r2SCAN meta-GGA predicts that a Ga atom (neighbours O at 1.79, 1.84 and 1.87 Å; nearest metal Ga at 2.62 Å; 2.55 Å from the defect) with the most spin in its sphere at an O vacancy (charge +1; the missing O was bonded to 1 Ga and 3 Zn; nearest metals Zn at 2.1 Å, Zn at 2.2 Å, Zn at 2.5 Å, Ga at 2.5 Å and Ga at 3.1 Å) in amorphous indium gallium zinc oxide with an atomic ratio of In:Ga:Zn = 1:3:6 (remark: not checked against measurements; a learned potential made the glass; this method's Ga and In couplings were 30 to 70% too small in two measured radicals; the isotropic part lacks core polarization; this form is never the stable one in HSE06) has a Fermi contact term of the ⁶⁹Ga nucleus of 984 MHz, a principal ⁶⁹Ga hyperfine coupling constant of smallest magnitude of 910 MHz, an intermediate-magnitude principal value of the ⁶⁹Ga hyperfine tensor of 917 MHz and a largest-magnitude principal value of the ⁶⁹Ga hyperfine tensor of 1125 MHz. r2SCAN+rVV10 predicts that a polar orthorhombic Hf₀.₅Zr₀.₅O₂(001) thin film (space group Pca2_1) with iridium (001) top and bottom electrodes shorted together (8 cation planes in the ordered alloy film, lattice mismatch taken up by straining the fcc iridium, sharp-interface monodomain model, polarization relative to the cubic fluorite parent) (remark: not checked against measurements) has a lowest eigenvalue of the in-plane strain tensor of the electrode matched to the film (tension positive) of -7.4 % and an electrode ε_1 (higher principal value, matched to film, tensile +) of -3.6 %. r2SCAN+rVV10 predicts that single-atom Zr on a suspended graphene monolayer with a 21.8° misorientation tilt grain boundary built from pentagons and heptagons (remark: not checked against measurements) has a barrier to cross the sheet from its landing position of 5.24 eV. r2SCAN meta-GGA gives C hopping between interstitial positions in wurtzite AlN (path: the lowest for long-range travel within one plane, charge +2) (remark: a rival form or path lies close; not checked against measurements) a migration volume ΔV_m = ∂E_m/∂P of -4.0 Å³, a ∂E_m/∂ε_biax in the (001) plane, tensile strain positive of 134 meV/%, a (∂E_m/∂ε)_min over orientations, uniaxial stress along [100], tension positive of -23 meV/% and an upper limit over orientations of the slope of hopping barrier versus tensile strain, uniaxial loading along [100] of 132 meV/%. r2SCAN meta-GGA predicts that an interstitial O₂ molecule in amorphous In-Ga-Zn oxide (In:Ga:Zn = 10:1:1) (charge 0, as a triplet O2 molecule, with O bonded to In at 2.61 Å, and O bonded to Zn at 2.40 Å) (remark: a learned potential made the glass) has a d(O–O) of 1.217 Å, an ω_max of the defect (harmonic, host fixed) of 1475 1/cm and an avg. Bader charge per atom of that O of -0.10 e. PBEsol ΔSCF on r2SCAN+rVV10 geometries predicts that an F atom (bonded to Si of the surface) of reacted CF2 (split into CF (on Co and Si) and F (on Si)) on clean CoSi₂(111) surface with Si–Co–Si trilayer termination (θ = 0.91 nm⁻²) (remark: not checked against measurements; other products may be lower) has a F 1s BE shift (after adding the work function of the surface without adsorbates, reference: F attached to C in CF₂ vapor) of -5.18 eV. r2SCAN+rVV10 predicts that Hf₀.₅Zr₀.₅O₂ in the polar orthorhombic Pca2_1 structure with Al replacing 12.5% and Ge replacing 6.25% of the cations, charge-balanced by vacancies on 3.12% of the O sites (no applied stress, one SQS realization with cell contents Hf₁₃Zr₁₃Al₄Ge₂O₆₂) (remark: not checked against measurements; the polar phase is strongly distorted) has a VRH bulk modulus of 154 GPa and a modulus of rigidity (Hill average) of 75 GPa. rev-vdW-DF2//r2SCAN+rVV10 gives the reaction O-H* + Ru(EtCp)(NC4H4) → O-Ru(NC4H4)* + EtCpH (Ru(EtCp)(NC4H4) = (ethylcyclopentadienyl)(pyrrolyl)ruthenium) on Cu₂O(100) with 5.6×10¹⁴ cm⁻² bridging OH (copper native oxide model) (1.43 nm² periodic slab model) (remark: not checked against measurements) a reaction energy from the separated reactants to the adsorbed products of 0.59 eV, a reaction energy from the separated reactants to the separated products of 1.21 eV and a product desorption energy of 0.62 eV. PBEsol + Kubo-Greenwood gives random substitution of hafnium by molybdenum in hafnium nitride HfN [No. 225] (mean over directions with stationary atoms, defect-to-lattice-site ratio 2.9:100, or 6% of the hafnium positions) (remark: not checked against measurements) a residual (zero-temperature) resistivity of 26.1 μΩ·cm and a ρ_res/c (c = defect concentration) of 9.0 μΩ cm per % of sites. r2SCAN meta-GGA gives a substitutional Bi impurity at the Si site (Bi_{Si}) in beta-Si₃N₄ (q = +1) (remark: such values missed their lab check) an initial-state N 1s core-level binding-energy shift relative to the perfect crystal (single atom 2.0 Å from the defect center, lower value of the 2 inequivalent sites at that distance) of 0.94 eV, a mean N 1s BE shift vs. defect-free bulk in the initial-state approximation (3 atoms 2.0 Å from the defect centre, higher-valued of 2 groups at this distance) of 1.21 eV, an initial-state N 1s BE shift vs. pristine bulk (one atom, 2.9 Å from defect center) of 1.06 eV and an initial-state E_B(defective) − E_B(pristine) for N 1s, averaged over 3 atoms 3.3 Å from the defect center of 0.73 eV. HSE06 on r2SCAN geometries gives an In atom (bonded to 4 O and 1 H; to 5 O without the defect; 1.99 Å from the defect) at an O vacancy holding one H (charge +1; as H on metal; the missing O was bonded to 3 In; nearest metals In at 2.1 Å, In at 2.1 Å, In at 2.1 Å, Ga at 3.5 Å and In at 3.8 Å) in amorphous indium gallium zinc oxide with an atomic ratio of In:Ga:Zn = 3:1:1 (remark: such values missed their lab check, which had only other elements; a learned potential made the glass) a QCC C_Q for In-115 of -126 MHz. r2SCAN+rVV10 predicts that the etch step CF4(g) → CF3 (on 1 Ga and 1 N) + F (on 1 Ga) (CF4 breaking its C-F bond) on bare GaN(10-10) (0.99 nm² cell) has a slab HOMO energy vs. vacuum before the reaction step of -5.87 eV, a vacuum-aligned LUMO level of the starting slab of -3.95 eV and a change in the slab's outward dipole per simulation cell on going from the unreacted surface to the saddle point of 0.10 e Å. r2SCAN+rVV10 gives wurtzite Al0.75Sc0.25N with Lu on 2.08% of the cation sites (stress-free, one quasi-random Al35Sc12LuN48 cell) a static dielectric tensor component ε_11 = ε_22 at constant strain (3 ∥ c) of 9.14 and an ε_33^S (static) of 12.11. ωB97X-D3(BJ) predicts that gaseous Ni(OH)(acac) (name: (acetylacetonato)(hydroxo)nickel) has a Hirshfeld charge q(Ni) of 0.43 e, a total Hirshfeld charge on the hydroxido ligand of -0.26 e, a net Hirshfeld charge on the acetylacetonato ligand of -0.18 e, a Hirshfeld spin on Ni of 1.65, a Hirshfeld spin population of the OH ligand of 0.20 and a Hirshfeld spin population on the acetylacetonato ligand of 0.15. r2SCAN on r2SCAN+rVV10 geometries predicts that In dopant on the Hf site at the 180° (010) domain wall in orthorhombic Pca2_1 Hf₀.₅Zr₀.₅O₂ (with tetragonal displacements inverted across the wall and no slip of the polar layers, giving local Pbca order, alternating cation planes normal to c, charge state -1, defect occupying (0, 0, 0) in reduced coordinates of the nonpolar parent, 53 Å² of wall per defect) (remark: not checked against measurements; uncorrected for its images' field, which can attract the wall) has a defect-to-DW binding energy (positive means attraction) of 0.032 eV and a magnitude of the defect energy difference between the two domains of 0.000 eV. TASK on r2SCAN geometries gives 4H-SiC (P63mc) with P on 2.08% of the C sites (1.0×10²¹ cm⁻³) (periodic array of neutral dopants, site beside 4 Si (hexagonal), at the undoped r2SCAN lattice, site symmetry 3m, no spin-orbit coupling) (remark: the same calculation in HSE06 missed its lab check; another form is close in energy, and other methods may prefer it) an ε_F − ε_v of 3.198 eV, an electron conductivity effective mass of 0.425 m_0 and an unscreened plasma frequency of 1.81 eV.